Computed values

At the DFT (r2SCAN) level, La2Pt3AuGa4 [P-4m2] shows an interband ε2 (3 eV) of 6.9 and an interband ε2 (5 eV) of 7.5.
According to r²SCAN+rVV10, BaPbI4 [C2/m] has a mean Bader basin volume (Ba) of 29.4 Å³, a mean Bader basin volume (Pb) of 27.4 Å³ and a mean Bader basin volume (I) of 54.8 Å³.
According to DFT (r2SCAN), Na2CaRuO4 [Imma] has a volume of 11.9 Å³/atom.
According to r²SCAN+U, LiAc2MoO6 [P21/c] has an energy above hull of 0.0 meV/atom, a density of 8.28 g/cm³ and a formation energy with spin-orbit coupling of -3.027 eV/atom.
At the DFT (r2SCAN) level, LaCu2GaAl [I-4m2] shows a bulk modulus of 91 GPa.
At the DFT (r2SCAN) level, LuBi2O4Br [P4/mmm] shows a shear modulus of 43.4 GPa, a Young's modulus of 110 GPa, a Poisson ratio of 0.26, a density of 8.94 g/cm³, a hydrostatic bulk modulus of 68.6 GPa and a universal anisotropy index of 1.5.
According to r²SCAN + spin-orbit coupling, Ca2AlO3F [P4/nmm] has a valence spin splitting of 0.00 meV, a valence spin splitting coefficient α of 0.00 eV Å, a conduction spin splitting of 0.00 meV and a conduction spin splitting coefficient α of 0.00 eV Å.
According to DFT (r2SCAN), KNa2OsO5 [Immm] has a nearest neighbours (Os–O) of 1.86 Å, a nearest neighbours (Na–O) of 2.32 Å and a nearest neighbours (K–O) of 2.84 Å.
According to DFT (r2SCAN), Hf3Pd2ZnAl3 [P-62m] has an interband ε2 (3 eV) of 13 and an interband ε2 (5 eV) of 11.
At the DFT (r2SCAN) level, TiMnCo2Pt2Al2 [P-4m2] shows a volume of 13.7 Å³/atom.
At the DFT (r2SCAN) level, K2NaZnF6 [Fm-3m] shows a magnetisation of 0.083 T and a spin polarisation at Fermi level of -100 %.
According to DFT (r2SCAN), BaAu2Ga3 [P6/mmm] has a width of hyperbolic range of 0.00 eV and a mean interband ε2 from 800 to 2500 nm of 36.
At the r²SCAN+rVV10 level, TiVSe4 [P2/m] shows a field gradient Vzz (Ti) of -3.03 ×10²¹ V/m², a field gradient's asymmetry (Ti) of 0.49, a quadrupole coupling size (Ti) of 18.1 MHz, a highest NQR line (Ti) of 3.79 MHz, a field gradient Vzz (V) of 3.19 ×10²¹ V/m² and a field gradient's asymmetry (V) of 0.41.
According to DFT (r2SCAN), Na3PaS4 [Cmmm] has an electron mass (along c) of 3.9 m_e and an electron mass (along a) of 11 m_e.
According to r²SCAN+rVV10, Rb3Pr2YSe6 [C2/m] has a volume of 31.9 Å³/atom.
At the DFT (r2SCAN) level, Y3Mg3CuAuGa [P-6] shows a states at the Fermi level of 0.61 per eV per atom.